formula, space group, system, method, remark, result
Al3As2Sb, I-4m2, -, WC, -, orientationally averaged effective hole mass (harmonic average) 0.203 m_0
copper(I) dicyanamide, Cmcm, -, LDA, doubtful: it includes the strain energy of another functional's geometry, formation energy from the elements 0.25 eV per atom
Nb3Ge, Pm-3m, -, mBEEF, -, formation energy from the elements -0.25 eV per atom
Rb3Br2Cl, Cmcm, -, PBEsol, -, lowest Γ-point phonon frequency excluding acoustic modes (imaginary reported as negative) 45.81 cm^-1; ε∞ (isotropic average) 2.533; isotropically averaged refractive index n(λ → ∞) 1.591
tungsten phosphide, P-6m2, -, rSCAN, -, density of electronic states g(E) within roughly 0.2 eV on either side of the Fermi level 0.371 states/eV per atom; ⟨vF⟩ 6.946 10⁵ m/s
1T-VSe2, P-3m1, +3% shear strain between [1-100] and [11-20], LDA (VWN), -, calculated bandgap energy 0.00 eV
Ag4Al3, Immm, -1% equibiaxial strain in (001), EAM (force field), doubtful: it relaxed to a cell whose proportions differ from the given one's by over 8%; without LO-TO splitting, highest Γ-point phonon frequency 266 cm^-1
ordered Ga0.4Al0.6P0.6Sb0.4, Imm2, -, PBEsol, doubtful, electron band mass 0.37 m_0